First-principles data

* HgP<sub>4</sub> (P2<sub>1</sub>/c, No. 14), neutral Hg vacancy, in the phosphorus-rich limit, using a cell of 40 atoms: r2SCAN+D3(BJ)-ATM (remark: doubtful: it includes the strain energy of another functional's geometry) E<sub>form</sub> 1.8 eV
* Si<sub>2</sub>CO<sub>2</sub> (I-4m2, No. 119), 2D sheet, 1L nanosheet: revPBE+D3(BJ) valence band maximum below the vacuum level 7.1 eV
* HfZrSiGeO<sub>8</sub> (I-4m2, No. 119): PBE harmonic mean of the directional hole effective masses 2.574 mₑ, energy relative to the composition-weighted average of HfZrSi<sub>2</sub>O<sub>8</sub> and HfZrGe<sub>2</sub>O<sub>8</sub> in their I-4m2 forms 9.507 meV per atom
* GeO<sub>2</sub>, film with its surfaces parallel to the (001) planes, ca. 9 Å thick, outermost oxygen exchanged for sulfur: optB88-vdW conduction band minimum below the vacuum level 5.6 eV
* rutile (TiO<sub>2</sub>), (001)-oriented surface, 7.4 Å slab: PBE conduction band minimum below the vacuum level 4.1 eV [measured: TiO2 (rutile, P42/mnm): electron affinity 3.9 eV (approximate)]
* In<sub>4</sub>N<sub>3</sub>P (P-43m, No. 215), Si incorporated on the P sublattice, 1 out of 4: PET-OMat-S (machine-learned potential) ΔE<sub>sub</sub> 2.2 eV
* MnNiSeTe (P3m1), (11-20) surface, 3.9 Å film: PBE (remark: doubtful) total magnetic moment per atom 0.8 Bohr magnetons per atom
* B20 RhSi, neutral Rh vacancy, 32-atom simulation cell: r2SCAN average nearest-neighbor outward relaxation at the defect site -0.022 Å, maximum atomic displacement in the host lattice 0.146 Å
* HfPtSi (Pnma, No. 62): HSE06 calculated energy gap between occupied and unoccupied states 0.000 eV
* BiSbSe<sub>3</sub> (R3m, No. 160), 2D sheet, thickness of 2 layers: PBE+D3(BJ) (remark: doubtful) valence band maximum below the vacuum level 5.4 eV
* RuFe<sub>2</sub>Ni(110) slab (P4/mmm, No. 123), 6.3 Å slab: AM05 E<sub>vac</sub> − E<sub>F</sub> 4.7 eV
* ZnCd<sub>3</sub>S<sub>3</sub>Se (Amm2, No. 38): PBE ρ 4.730 g/cm^3, mean nearest-neighbour (NN) spacing 2.477 Å, a-axis lattice constant 4.156 Å, b-axis lattice constant 8.286 Å, c lattice constant 11.78 Å, average distance from Zn to its 4 nearest neighbors 2.446 Å
* Fe, (001) film, about 7 Å thick, with Mn for the outermost Fe: PBEsol total magnetic moment per atom 2.5 Bohr magnetons per atom
* ScGe<sub>2</sub>SbS<sub>5</sub> (P3m1, No. 156), 2D sheet, 1L nanosheet: r2SCAN+rVV10 (remark: doubtful) conduction band minimum below the vacuum level 5.6 eV
* TaNb<sub>2</sub>N<sub>3</sub>(11-20) slab (P-6m2, No. 187), 8.8 Å slab: r2SCAN near-Fermi-level density of states (DOS, window half-width ≈ 0.2 eV) 0.513 states/eV per atom
* SnGeSi<sub>4</sub>(010) slab (Cm, No. 8), hydrogen-terminated film, 4.0 Å thick: HSE06 conduction band minimum below the vacuum level 2.7 eV
* α-SnS(110) slab (Pnma, No. 62), 3.8 Å slab: PBE0@PBE calculated minimum vertical band gap 2.341 eV [measured: bulk SnS (orthorhombic, Pnma): smallest direct gap 1.3 eV (bulk)]
* Hf<sub>2</sub>TaNbC<sub>4</sub> (C2/m, No. 12): PBE minimum distance between any two atoms 2.248 Å
* Hf<sub>4</sub>Sn<sub>2</sub>SiGeO<sub>16</sub> (Pmmm, No. 47): PBEsol effective mass of electrons 0.34 mₑ
* YGaAl<sub>2</sub>N<sub>4</sub> (P-42m, No. 111), neutral Y vacancy, 32-atom supercell, referenced to the pure elements: PBEsol E<sub>form</sub> 8.1 eV
* HfO<sub>2</sub> (P2<sub>1</sub>2<sub>1</sub>2, No. 18), N incorporated on the O sublattice (site 3 of 3), N doping level: 6.25%: PBEsol a-axis lattice constant 5.117 Å, b-axis lattice constant 5.118 Å, c lattice constant 4.896 Å, mean dopant–neighbour distance over the 3 closest atoms 2.163 Å, relative change in volume per atom 0.648 %
* PbSe, film with its surfaces parallel to the (110) planes, ca. 9 Å thick, outermost lead exchanged for magnesium: HSE06@PBE conduction band minimum below the vacuum level 3.4 eV
* Sn<sub>8</sub>SSe<sub>5</sub>Te<sub>2</sub> (Pm, No. 6): rev-vdW-DF2 average distance from Sn to its 3 nearest neighbors 2.851 Å
* LiScTe<sub>2</sub>(11-20) slab (R3m, No. 160), 9.2 Å slab: PBEsol mean nearest-neighbour (NN) spacing 2.756 Å, slab thickness d between the centres of the outermost atoms 6.644 Å, minimum distance between any two atoms 2.702 Å
* pyrite IrO<sub>2</sub>, Nb incorporated on the Ir sublattice, 1 out of 8: RPBE (remark: doubtful: it includes the strain energy of another functional's geometry) ΔE<sub>sub</sub> -5.6 eV
* CSi<sub>3</sub> (P-4m2, No. 115): vdW-DF-cx near-Fermi-level density of states (DOS, window half-width ≈ 0.4 eV) 0.123 states/eV per atom
* Pd2TeSe3 (P21): PBE (remark: without LO-TO splitting) highest optical phonon frequency at Γ 246 cm-1
* LiAg<sub>3</sub> (P6<sub>3</sub>/mmc, No. 194), Cu incorporated on the Li sublattice, Cu doping level: 16.7%: r2SCAN (remark: doubtful) near-Fermi-level density of states (DOS, window half-width ≈ 0.4 eV) 0.240 states/eV per atom
* InGa2AlO6 (R3), Zn substituting for In, 1 in 4: LDA a-axis lattice constant 5.013 Å, c lattice constant 13.46 Å, mean dopant–neighbour distance over the 6 closest atoms 2.104 Å, relative change in volume per atom -1.081 %
* Cs<sub>2</sub>O (R-3m, No. 166): PBEsol calculated bandgap energy 0.6 eV [measured: band gap 2.0 eV]
* wurtzite GaSb (P63mc), (11-20) surface, 8.6 Å film: PBE (remark: doubtful: it includes the strain energy of another functional's geometry) γ<sub>surf</sub> 0.4 J m-2
* W2MoSi6 (C222): PET-OMat-S (machine-learned potential) bulk modulus 208 GPa